Computed values

* Lu$_{2}$Te$_{3}$ [P2$_{1}$/m]: vdW-DF2 formation energy -1.30 eV/atom
* Al$_{4}$NAs$_{2}$P [P3m1]: SCAN+rVV10 formation energy -0.60 eV/atom
* MgGa$_{2}$Te$_{3}$Se [P1]: rev-vdW-DF2 (remark: doubtful: it includes the strain energy of another functional's geometry) formation energy -0.53 eV/atom
* AgBO$_{2}$ [C2/m]: GGA-PBEsol formation energy -1.51 eV/atom
* HfCuIn [P6$_{3}$mc]: mBEEF formation energy -0.24 eV/atom
* LiHg$_{2}$TlSe$_{2}$S$_{2}$ [C2]: DFT-LDA (remark: doubtful: it includes the strain energy of another functional's geometry) formation energy -0.43 eV/atom
* Mo$_{3}$TiC$_{2}$Ge$_{2}$ [P3m1]: HSE formation energy -0.33 eV/atom
* SrCa5Se6 [C2/m]: rSCAN (remark: doubtful: it includes the strain energy of another functional's geometry) formation energy -2.31 eV/atom
* CdAl$_{4}$As$_{4}$S [R3m]: HSE (remark: doubtful: it includes the strain energy of another functional's geometry) formation energy -0.67 eV/atom
* HfSiC2 [P63mc]: PET-MAD-S 1.6 (machine-learned potential) formation energy -0.20 eV/atom
* NbTi$_{3}$C$_{2}$N$_{2}$ [I4/mmm]: r2SCAN+D3(BJ) formation energy -1.45 eV/atom
* RuAu$_{5}$ [Cmmm]: PET-OMat-S (machine-learned potential) formation energy 0.24 eV/atom
* Mo$_{2}$S$_{2}$SeTe [P3m1]: r2SCAN+rVV10 formation energy -0.53 eV/atom
* PtCu [Pm$\bar{3}$m]: DFT-LDA formation energy -0.09 eV/atom
* Sn2Ge2S3Te [Pm]: DFT-LDA (remark: doubtful: it includes the strain energy of another functional's geometry) formation energy -0.32 eV/atom
* tetragonal PbSiS₄ [I4̄]: HSE formation energy -0.36 eV/atom
* CdMg$_{3}$SeTe$_{3}$ [P3m1]: r²SCAN formation energy -1.02 eV/atom
* Ba$_{2}$AuO$_{2}$Cl [R$\bar{3}$m]: GGA-PBEsol formation energy -2.14 eV/atom
* Mg$_{4}$Cd$_{2}$Te$_{3}$S$_{3}$ [P1]: r²SCAN formation energy -1.10 eV/atom
* Mg$_{3}$AlN$_{3}$ [P4/mmm]: SevenNet-0 (machine-learned potential) formation energy -0.64 eV/atom
* BaAu$_{2}$Te$_{2}$ [I4/mmm]: r²SCAN formation energy -0.70 eV/atom
* InAl$_{4}$P$_{4}$N [R3m]: BEEF-vdW formation energy -0.46 eV/atom
* VTa$_{2}$Nb$_{2}$ [C2/m]: HSE formation energy 0.04 eV/atom
* MnP-type IrSi: GGA-PBEsol formation energy -0.73 eV/atom; vs observed: formation enthalpy = -128 kJ/mol (298 K)
* TiWSi [Pnma]: PET-OMat-S (machine-learned potential) formation energy -0.54 eV/atom
* tetragonal LiAgZnBr₄ [I4̄]: GGA-PBEsol formation energy -1.01 eV/atom
* ZrTa$_{3}$Si$_{4}$Te$_{4}$ [I4mm]: rVV10 formation energy -0.38 eV/atom
* Ge$_{4}$SnTe$_{5}$ [R$\bar{3}$m]: r²SCAN formation energy -0.04 eV/atom
* NaClF$_{2}$ [P6$_{3}$/mmc]: r²SCAN formation energy -1.76 eV/atom
* Cd$_{5}$S$_{4}$Te [I$\bar{4}$]: BLYP+D3(BJ) (remark: doubtful: it includes the strain energy of another functional's geometry) formation energy -0.75 eV/atom
* CsKRb$_{2}$Mg$_{4}$Sb$_{4}$ [I4mm]: PET-OMAD-S (machine-learned potential) formation energy -0.59 eV/atom
* Os2B3 [P63/mmc]: SCAN+rVV10 formation energy -0.21 eV/atom